compound  space group  method  remark  hole effective mass (harmonic mean over directions) [m_0]
ordered FeSi$_{0.875}$Ge$_{0.125}$  R3, #146  HSE  doubtful  1.536
ordered GaAlTe$_{0.5}$Se$_{2.5}$  P1, #1  HSE  doubtful  0.508
CdI2-type SiS2  P-3m1  GGA-PBEsol  -  0.474
Ca$_4$BiTe$_2$Br  Cccm, #66  BLYP+D3(BJ)  -  0.291